Simulation summary

Within ωB97M-V//ωB97X-D3(BJ), the gas-phase oxygen transfer Ru(tmm)(CO)2 + N2O → RuO(tmm)(CO)2 + N2 (tmm: trimethylenemethane) (remark: this method missed its lab check on activation energies) is found to have a ΔH‡ (298 K, singlet path, vs. separated reactants) of 115.9 kJ/mol.
atomic O adsorbed on fluorinated wurtzite ZnO(10-10), with 11.9 F per nm² (0.75 adsorbates per nm²) was studied in HSE06-D3//r2SCAN+rVV10 (remark: not checked against measurements; the surface is metastable, as it has a lower form; a bond of the surface opens), where its adsorption energy, negative when adsorption is favourable equals -1.85 eV and its binding energy relative to ½ O2 (negative = more stable than ½ O2) equals 0.86 eV.
Within B2GP-PLYP-D3(BJ)//ωB97X-D3(BJ), the loss of O⁻ from PO(OH) on gas-phase electron attachment to leave neutral P(OH) (remark: not checked against measurements) is found to have a reaction threshold energy from thermochemistry at 0 K of 5.63 eV.
a free pair of neutral tin and rhenium atoms (lowest electronic state found, head-on collision, vs. center-of-mass energy) was studied in scalar-relativistic PBE0 (remark: not checked against measurements; lacks spin-orbit coupling, which matters here), where its apsis of the collision at 1 eV equals 2.022 angstrom, its apsis of the collision at 3 eV equals 1.935 angstrom, its apsis of the collision at 10 eV equals 1.763 angstrom, its apsis of the collision at 30 eV equals 1.535 angstrom and its apsis of the collision at 100 eV equals 1.246 angstrom.
A neutral C atom on P's site in clean mixed-dimer GaP(001)-(2×4) surface (A = 2.36 nm² per surface cell) was studied in RPBE//r2SCAN+rVV10 (remark: r2SCAN+rVV10 missed its lab check), where its segregation energy from the seventh atomic layer to the third atomic layer (negative if favourable) equals 0.06 eV and its segregation energy from the seventh atomic layer to the fifth atomic layer (negative if favourable) equals -0.08 eV.
Within HSE06, As substituting for Si at the Σ7 (321)[-111] symmetric tilt grain boundary in diamond-cubic Si (q = +1, areal solute density of 1 per 1.66 nm²) (remark: not checked against measurements; no finite-size charge correction) is found to have an E_seg,min (from a bulk Si substitutional site, negative if bound) of -0.31 eV.
Within transition-state theory on r2SCAN+rVV10, the reaction O-H* + MoO2Cl2 → O-MoO2Cl* + HCl (first ligand exchange) on non-crystalline HfO2 with 6.7 surface OH per nm² (A = 1.19 nm² per surface cell) (remark: this method missed its lab check on barriers; one patch of a glass that a learned potential made; the products lie above the transition state; the saddle may be that of another motion) is found to have a log10 of the surface reaction rate constant in s⁻¹, starting from the adsorbed state, at 100 °C of 1.1, a log10 of the surface reaction rate constant in s⁻¹, starting from the adsorbed state, at 200 °C of 4.1, a log10 of the surface reaction rate constant in s⁻¹, starting from the adsorbed state, at 300 °C of 6.0 and a log10 of the surface reaction rate constant in s⁻¹, starting from the adsorbed state, at 400 °C of 7.4.
An ordered monolayer of the alkene C14H28 (Ge-H* + R-CH=CH2 → Ge-CH2CH2R*, R = dodecyl) on H-terminated Ge(100)-(2×1) (one H per dimer atom) (3.13 molecules per square nanometre, with 1 in the computational cell) was studied in rev-vdW-DF2 (remark: this kind of calculation missed its lab check), where its z_max(molecules) − z_max(uncoated surface), excluding H atoms equals 10.4 angstrom.